We ran DFT-HSE06 on the vacancy-La pair (Vac$_{\mathrm{O}}$–La$_{\mathrm{Al}}$) in α-aluminium oxide (charge -1, spin 1/2, about C1 symmetry, nucleus: O with 3 Al at 1.79 to 1.90 Å and 1 La at 2.45 Å, 2.45 Å from the atom with the most spin) and found that its net p spin on the atom (in its PAW sphere) is 0.019 electrons.
When the solution-phase equilibrium C$_{2}$H$_{8}$N$_{2}$ + [Fe(C$_{2}$H$_{8}$N$_{2}$)(H$_{2}$O)$_{4}$]²⁺ ⇌ [Fe(C$_{2}$H$_{8}$N$_{2}$)$_{2}$(H$_{2}$O)$_{2}$]²⁺ + 2 H$_{2}$O (solvent: water) (ligand, in any protonation state: ethylenediamine) is calculated with r2SCAN-D4/SMD//B3LYP-D4 with 12 explicit outer waters (remark: the same calculation in ωB97M-V/SMD missed its lab check; the method's mean absolute error on like measurements is 2.9 log units; a structure keeps a stray imaginary mode), the log10 of the binding constant at 25 °C is 6.8.
When the gas-phase ligand substitution of Nb(CH$_{3}$)$_{3}$Cl$_{2}$ with SiH$_{3}$N(CH$_{3}$)$_{2}$, giving Nb(N(CH$_{3}$)$_{2}$)(CH$_{3}$)$_{2}$Cl$_{2}$ and releasing SiH$_{3}$CH$_{3}$ is calculated with ωB97X-D3(BJ), the Nb-N distance (new bond in the first product) is 1.90 Å, the Nb-N Mayer bond order (new bond in the first product) is 1.18, the Hirshfeld charge on the Nb in the first product is 0.76 e, the Si-C distance (new bond in the second product) is 1.87 Å, the Si-C Mayer bond order (new bond in the second product) is 1.10 and the Hirshfeld charge on the Si in the second product is 0.31 e.
When the product complex of the gas-phase abstraction Nb(CH3)3Cl2 + H → Nb(CH3)3Cl + HCl (doublet) is calculated with ωB97X-D3(BJ), the entropy at 298 K and 1 bar relative to the separated reactants is -51.0 J/(mol K).